DFT results

N occupying the oxygen site in a-InGaZnO4, O site, original bond lengths 2.02 Å (Ga) and 2.11, 2.16, 2.29 Å (In) | DFT-HSE06 (remark: a learned potential made the glass; not checked against measurements, and a related check on crystals missed; one site in one model) | ΔE for filling V_O with ½N2 (q = 0 → -1, EF = E_CBM, negative if favorable): 0.29 eV | ΔE for filling V_O with ½N2 (q = +2 → -1, EF = E_CBM, negative if favorable): 0.93 eV